Calculated properties

1. AgNiSi4 [P4/mmm, no. 123]: DFT-PBEsol (remark: without LO-TO splitting) highest optical phonon frequency at Γ 343 1/cm
2. Ag3EuHg2 [Cmmm, no. 65]: SevenNet-0 (machine-learned potential) cell volume per atom 24 Å^3/atom
3. Pb4SnSe5 [I4/mmm], +3% biaxial strain in the (001) plane: GFN1-xTB (tight binding) cell volume per atom 27 Å^3/atom
4. AsGaInP [P3m1, no. 156]: DFT-PBEsol cell volume per atom 24 Å^3/atom
5. GeO4Zr [P-4m2, no. 115]: DFT-PBE effective mass of electrons 0.26 mₑ
6. fluorite-type Al2Au, +1.5% [001] uniaxial strain: DFT-r2SCAN calculated energy band gap 0.0 eV; vs expt.: unstrained Al2Au (Fm-3m): band gap = 0 eV (a metal, no gap)
7. As2B2GaP [Amm2, no. 38]: DFT-r2SCAN (remark: doubtful: it includes the strain energy of another functional's geometry) heat of formation 0.2 eV/atom
8. As3GaIn2 [I-4m2, no. 119], -3% equibiaxial strain in (001): PBE+D3 cell volume per atom 27 Å^3/atom
9. TiSi3C4 [P3m1]: GFN1-xTB (tight binding) harmonic average of the effective mass of holes over crystal directions 1.326 mₑ, G_VRH 88.89 GPa, modulus of elasticity (Hill average) 230.5 GPa, single-crystal elastic constant C11 355.8 GPa, single-crystal elastic constant C12 132.0 GPa
10. BaHf2O6Sr [P4/mmm, no. 123]: DFT-PBE cell volume per atom 14 Å^3/atom
11. S2W, ultrathin sheet, uniaxially strained by +1.5% along a shortest lattice vector: DFT (LDA) workfunction 5.9 eV
12. CuInPt2 [P4/mmm, no. 123]: DFT-PBE cell volume per atom 16 Å^3/atom
13. Hg2O [Pn-3m, no. 224]: PET-OMat-S (machine-learned potential) lowest optical-branch frequency at the BZ center (negative for an imaginary mode) -199.2 1/cm
14. BiSb [Fm-3m, no. 225]: r2SCAN+SOC (remark: doubtful) density of states N(E) averaged over approximately EF ± 0.2 eV 0.362 states/eV per atom, mean magnitude of the group velocity on the Fermi surface 6.238 10⁵ m/s
15. CoFeO2 [P2/m, no. 10], -1.5% equibiaxial strain in (100): DFT-PBEsol cell volume per atom 9 Å^3/atom
16. BaAl2TiO6 [R32]: DFT-r2SCAN calculated energy band gap 1.8 eV
17. Pb2SeTe [R-3m, no. 166]: PET-MAD-S 1.6 (machine-learned potential) cell volume per atom 32 Å^3/atom
18. 3R-MoS2, +0.75% [0001]/[11-20] shear strain: PBE+D3(BJ) lowest optical-branch frequency at the BZ center (negative for an imaginary mode) 285.6 1/cm
19. Co2O6SrZr [P4/mmm, no. 123], 6 GPa: optB88-vdW cell volume per atom 10 Å^3/atom
20. C6Si5V [P-4m2, no. 115], 10 GPa: revTPSS calculated energy band gap 0.0 eV
21. wurtzite SiGe [P63mc]: DFT-PBE crystallographic density Dx 3.788 g/cm³, mean nearest-neighbour distance 2.425 Å, a-axis lattice constant 3.952 Å, unit cell dimension c 6.527 Å, mean distance between the germanium site and the 4 closest atoms 2.429 Å
22. Hg2SSe [P-4m2, no. 115]: Stillinger-Weber (force field) G_VRH 21.27 GPa, modulus of elasticity (Hill average) 56.99 GPa, single-crystal elastic constant C11 90.49 GPa, single-crystal elastic constant C12 38.98 GPa, single-crystal elastic constant C13 48.65 GPa, single-crystal elastic constant C33 80.33 GPa
23. ZrSSe [P-6m2]: PBE+D3(BJ) crystallographic density Dx 4.879 g/cm³, mean nearest-neighbour distance 2.640 Å, a-axis lattice constant 3.599 Å, unit cell dimension c 12.28 Å, mean distance between the zirconium site and the 6 closest atoms 2.640 Å
24. Zr3N4 [Fd-3m]: HSE06@PBE calculated minimum vertical band gap 1.951 eV; vs expt.: Zr3N4 (cubic Th3P4 type, I-43d): band gap = 1.6 eV (direct; spectroscopy combined with theory, soft X-ray spectroscopy)